DFT results

rev-vdW-DF2 gives Ni(CH3C(CH2)CH3)Cl adsorbed on Al-terminated Ni2Al3(10-11) (remark: this method missed its lab check; some starts fell apart, so it may be short-lived) a formation energy taking Ni(s), CH4(g), HCl(g) and H2(g) as the reference states of -0.06 eV.
HSE06 hybrid DFT gives a Ga vacancy near the SiO2 interface on both polar faces of Al0.25Ga0.75N (5.8 Å into the Al0.25Ga0.75N from interface 1, the metal face, (0001), of Al0.25Ga0.75N against SiO2, at a site bonded to 4 N, Fermi level at the VBM of Al0.25Ga0.75N, against α-Ga) (remark: one site in one model; the defect moves or rebonds away from this site; an unsure charge correction; a hybrid's energy for a metal is a doubtful reference; not checked against measurements) a formation energy (q = +3) of 4.69 eV.